DFT results

According to r²SCAN+rVV10, P63mc AlN(11-20) on P-3m1 CaCd2P2(0001) has a work of separation of 1.14 J/m^2, a shortest nearest-neighbour distance across the interface of 2.24 Å and an interface dipole barrier of 0.446 eV.

According to r²SCAN+rVV10, Pm-3m YbIn(110) on P-6m2 TaN(11-20) has a work of separation of 3.17 J/m^2, a shortest nearest-neighbour distance across the interface of 2.26 Å and a ΔΦ (YbIn relative to TaN) of -1.17 eV.

According to r²SCAN+rVV10, PbFCl-type LaSF(101)/tetragonal BaTiO3(100), lattice match 2 has a work of separation of 1.14 J/m^2, a shortest nearest-neighbour distance across the interface of 2.12 Å and an interface dipole barrier of 0.141 eV.

According to r²SCAN+rVV10, β-Mo2N(100)/bcc Mo(111), lattice match 2 has a work of separation of 3.95 J/m^2, a shortest nearest-neighbour distance across the interface of 2.04 Å and a ΔΦ (Mo2N relative to Mo) of 0.0284 eV.